First-principles data

crystal, space group, case, functional, result
ordered Hf₀.₂₅Ti₀.₇₅Si₂, C222, "vanadium-for-Ti substitution (site 2 of 2), sublattice concentration 1/6", GGA-PBE, electronic DOS in a window of about ±0.4 eV centered on the Fermi energy 0.305 states/eV per atom
TiSnSe4, C2/m, "sheet, 2 layers", LDA, electronic DOS in a window of about ±0.2 eV centered on the Fermi energy 0.248 states/eV per atom